crystal	case	method	remark	Δz of the middle anion above the metals' average at s = 4.66 Å [angstrom]
1L Al₂SSe₂ (α-In₂Se₃ prototype, bottom→top S-Al-Se-Al-Se)	coherent P reversal, clamped lattice, initial state: fourfold metal bottom, sixfold top, s = path length in all-atom coordinates, polar form = fourfold metal below	r2SCAN+rVV10	not checked against measurements	-0.34